At the DFT-PBE level, a neutral missing nitrogen atom (v_N) (site 8 of 8) in GeN₄Si₂ (No. 6) (28-atom cell, from the pure elements) shows a formation energy of 5.4 eV.
According to PET-OMAD-S (machine-learned potential), the (112̄0) CdMgS₂ surface (No. 156) (4.1 Å film) has an E_surf of 0.4 J/m^2.
According to DFT-r2SCAN, N₃Ti₂Zr (No. 10) (remark: doubtful: it includes the strain energy of another functional's geometry) has a ΔHf of -1.9 eV atom⁻¹.
At the PBE+D3(BJ) level, tungsten sulfide selenide (No. 2) shows an a-axis lattice constant of 3.216 Å, a length of lattice vector b of 5.557 Å and a lattice constant c of 12.92 Å.